an isolated pair of neutral H and Mg atoms, lowest electronic state found, relative to the separate atoms | scalar-relativistic MP2 (remark: not checked against measurements) | interaction potential at an internuclear distance of 0.25 Å: 199.6 eV | interaction potential at an internuclear distance of 0.3 Å: 135.0 eV | interaction potential at an internuclear distance of 0.35 Å: 96.04 eV | interaction potential at an internuclear distance of 0.4 Å: 71.45 eV | interaction potential at an internuclear distance of 0.45 Å: 55.20 eV | interaction potential at an internuclear distance of 0.5 Å: 43.92 eV